Nb-Ru compound Nb₂Ru [#164] by PBEsol → elastic constant C33 341.8 GPa, elastic constant C44 117.8 GPa, Poisson's ratio (Hill average) 0.320, longitudinal speed of sound in a polycrystal 6.058 km/s, transverse speed of sound in a polycrystal 3.118 km/s, elastic Debye temperature 412.5 K